{"formula": "Rb2PdF5", "sg": "P4/mmm", "case": "neutral interstitial fluorine (F_i), 32-atom cell", "xc": "DFT (r2SCAN)", "remark": "doubtful: the average over energy may be far from the value at the Fermi level itself, and can even change the other way", "density of states within about 0.4 eV of the Fermi level [states/eV per atom]": 0.210}
{"formula": "CrHfCN", "sg": "P3m1", "xc": "DFT (r2SCAN)", "density of states within about 0.4 eV of the Fermi level [states/eV per atom]": 0.217, "spin polarisation near the Fermi level [%]": 51.45, "largest spin moment on one atom [μB]": 2.577}
{"formula": "MnFeCo6Ni6", "sg": "P-6", "xc": "hybrid DFT (HSE06)", "density of states within about 0.4 eV of the Fermi level [states/eV per atom]": 0.386, "spin polarisation near the Fermi level [%]": -40.80, "largest spin moment on one atom [μB]": 3.834}
{"formula": "Hf4AuZnC2", "sg": "P-6m2", "xc": "r2SCAN+D3(BJ)-ATM", "density of states within about 0.4 eV of the Fermi level [states/eV per atom]": 0.544}
{"formula": "TiW", "sg": "R3", "case": "neutral titanium-site vacancy (VTi) (12-fold site), 32-atom cell", "xc": "DFT (r2SCAN)", "remark": "doubtful: the average over energy may be far from the value at the Fermi level itself, and can even change the other way", "density of states within about 0.4 eV of the Fermi level [states/eV per atom]": 0.952}
{"formula": "Ta4TiRu7", "sg": "P3m1", "xc": "DFT (r2SCAN)", "density of states within about 0.4 eV of the Fermi level [states/eV per atom]": 1.049}
{"formula": "CaYNi2As2", "sg": "P-3m1", "xc": "DFT-PBEsol", "density of states within about 0.4 eV of the Fermi level [states/eV per atom]": 0.553}
{"formula": "Co4PtAl5", "sg": "P4/mmm", "xc": "BLYP", "density of states within about 0.4 eV of the Fermi level [states/eV per atom]": 0.421}
{"formula": "TiRhAs", "sg": "Pnma", "case": "hafnium atom occupying a titanium lattice site (HfTi), 1 in 8", "xc": "DFT-PBEsol", "remark": "doubtful: the average over energy may be far from the value at the Fermi level itself, and can even change the other way", "density of states within about 0.4 eV of the Fermi level [states/eV per atom]": 0.449}
{"formula": "La5In3", "sg": "I4/mcm", "xc": "HISS", "density of states within about 0.4 eV of the Fermi level [states/eV per atom]": 0.710}
{"formula": "BaPdLiZn", "sg": "R3m", "xc": "DFT (r2SCAN)", "density of states within about 0.4 eV of the Fermi level [states/eV per atom]": 0.545}
{"formula": "Hf4C2AsTe", "sg": "P-6m2", "case": "phosphorus atom occupying a carbon lattice site (PC), 1 in 8", "xc": "r2SCAN+SOC", "density of states within about 0.4 eV of the Fermi level [states/eV per atom]": 0.262}
{"formula": "hexagonal WN", "sg": "P-6m2", "case": "bismuth atom occupying a tungsten lattice site (BiW), 1 in 18", "xc": "DFT-PBEsol", "remark": "doubtful: the cell isn't fully relaxed", "density of states within about 0.4 eV of the Fermi level [states/eV per atom]": 0.411}
{"formula": "Nb2TeSeS2", "sg": "Pm", "xc": "HSE06+D3(BJ)", "density of states within about 0.4 eV of the Fermi level [states/eV per atom]": 0.578}
{"formula": "MoNi6Al", "sg": "P4/mmm", "case": "neutral molybdenum on the aluminum site (MoAl), 32-atom cell", "xc": "BEEF-vdW", "density of states within about 0.4 eV of the Fermi level [states/eV per atom]": 1.005}
{"formula": "A15 V3Pt", "xc": "rSCAN", "density of states within about 0.4 eV of the Fermi level [states/eV per atom]": 1.167}